Q: What does HSE06-D3(BJ)//r2SCAN+rVV10 give for the etch step (*Si)SiF3 + HF(g) → *SiH + SiF4(g) (HF breaking the last Si-Si back bond; once the site has reacted with 2 HF) on silicon (100)-(2×1) with a single hydrogen on each dimer atom (1.18 nm² surface cell) (remark: r2SCAN+rVV10 missed its lab check on barriers)?
A: The energy barrier from the adsorbed state is 1.63 eV, the ΔE_TS (relative to the separated reactants) is 1.43 eV, the transition-state energy relative to the adsorbed products is 3.01 eV and the max_(i<j) (E_j − E_i) along the reaction path, including desorption is 1.63 eV.